crystal; space group; method; remark; formation energy per atom [eV per atom]
monoclinic Ge₂SiN₄; No. 6; r²SCAN; -; -0.54
NbCoNiSi2; I-4m2; GGA-PBEsol; -; -0.63
rhombohedral SnMg₄Se₄Te; No. 160; GGA-PBEsol; -; -1.05
orthorhombic InB₅As₆; No. 38; r²SCAN; doubtful: it includes the strain energy of another functional's geometry; 0.48
monoclinic LuAlO₃; No. 11; MACE-MPA-0+D3(BJ) (machine-learned potential); -; -3.42
orthorhombic WSi; No. 65; r²SCAN; -; 0.26
Mn6FeNi7; P4/mmm; PET-OMat-S (machine-learned potential); -; -0.05
CaBaHf2O6; P4/mmm; SevenNet-l3i5+D3(BJ) (machine-learned potential); -; -3.41